Computed values

AlIrNiTi (space group F-43m, No. 216) by DFT (r2SCAN) => cohesive energy with spin-orbit coupling 5.67 eV/atom
Tl2TeAt4 (space group I4/mmm, No. 139) by r²SCAN shifted to the HSE06 gap + SOC => calculated onset above band gap 0.24 eV, onset of direct absorption at 10 per μm 1.80 eV, direct absorption at 589 nm 32 per μm, efficiency of an ideal solar cell 0.5 μm thick by direct absorption 27.8 %
RuFeLa2Si2 (space group P-4m2, No. 115) by DFT (r2SCAN) => plasma frequency 2.12 eV, rms Fermi velocity 2.36 ×10⁵ m/s, resistivity times mean free path 28.1 ×10⁻¹⁶ Ω m², lowest plasma frequency 1.91 eV, highest plasma frequency 2.48 eV, resistivity times mean free path along best axis 22.5 ×10⁻¹⁶ Ω m²
C15H18O3S (space group P21, No. 4) by hybrid DFT (HSE06) => calculated band gap 4.81 eV